We ran r2SCAN+rVV10 on cubic TaC(100) on an orthorhombic YSi(010) substrate and found that its work of separation is 1.72 J/m², its shortest distance across is 2.50 Å and its contact potential is 1.11 eV.